First-principles data

Calculations on a Zn atom (bonded to 4 O; 3.50 Å from the defect) at an O vacancy (charge +2; the missing O was bonded to 1 Ga and 3 Zn; nearest metals Zn at 2.1 Å, Ga at 2.3 Å, Zn at 2.5 Å, Zn at 2.7 Å and Zn at 2.9 Å) in a-GaZnO (Ga:Zn = 1:2) with DFT-r2SCAN (remark: such values missed their lab check; a learned potential made the glass; includes a lasting rearrangement of the glass) yield a C_Q(⁶⁷Zn) of 16.6 MHz and an EFG asymmetry parameter η of 0.83.